orthorhombic barium iron oxide (BaFe2O4) (Cmc21, No. 36) | r²SCAN+U | modulus of rigidity: 32.3 GPa | Young's modulus E: 84.5 GPa | Poisson's ratio ν: 0.31 | mass per unit volume: 4.77 g/cc | K: 71.5 GPa | universal anisotropy index A^U: 0.14; vs expt.: density = 4.806 g/cm³ (orthorhombic, X-ray density, XRD Rietveld refinement)
monoclinic strontium platinum iridium oxide (Sr2PtIrO6) (C2/m, No. 12) | hybrid DFT (HSE06) | theoretical bandgap: 1.16 eV
orthorhombic Au1 Cr1 Ge1 Se3 (Cmcm, No. 63) | DFT (r2SCAN) | total magnetic moment per atom: 0.00 μB/atom
Bi2SnSe4 (Cmcm) | r²SCAN+rVV10 | cell volume per atom: 28.6 Å³ per atom
orthorhombic Mg2Ir3Zn3 intermetallic (Amm2, No. 38) | DFT (r2SCAN) | distance between the nearest iridium and zinc atoms: 2.58 angstrom | distance between the nearest magnesium and zinc atoms: 2.62 angstrom
cubic francium sodium europium chloride (Fr2NaEuCl6) (Fm-3m, No. 225) | r²SCAN+rVV10 | europium site moment: 6.11 μ_B | chlorine site moment: -0.03 μ_B
SrRhO3 (Pnma) | hybrid DFT (HSE06) | theoretical E_g (direct): 0.49 eV
triclinic LiTiO(PO4) | DFT (r2SCAN) | elastic stiffness constant C44: 56.3 GPa | elastic stiffness constant C55: 66.5 GPa | elastic stiffness constant C66: 73.7 GPa | elastic stiffness constant C14: -15.9 GPa | elastic stiffness constant C15: -19.9 GPa | elastic stiffness constant C16: 17.7 GPa
rhombohedral rubidium neptunium tungsten oxide (Rb2NpW3O12) (R-3m, No. 166) | DFT (r2SCAN) | cell volume per atom: 16.3 Å³ per atom
monoclinic rubidium terbium yttrium telluride (Rb3TbY2Te6) (C2/m, No. 12) | r²SCAN+rVV10 | electron effective mass along a: 0.43 m_0 | b-axis electron effective mass: 0.43 m_0 | out-of-plane (⊥ ab) electron effective mass m*: 0.72 m_0
KTl2CdCl5 (Immm) | r²SCAN+rVV10 | V_zz at the K nucleus: 0.71 ×10²¹ V/m² | asymmetry parameter of the electric field gradient at K: 0.96 | magnitude of C_Q(K): 1.03 MHz | highest-frequency K NQR line: 0.588 MHz | V_zz at the Tl nucleus: -7.64 ×10²¹ V/m² | asymmetry parameter of the electric field gradient at Tl: 0.27
Fe2Te (P-3m1) | r²SCAN+rVV10 | bulk modulus B: 42 GPa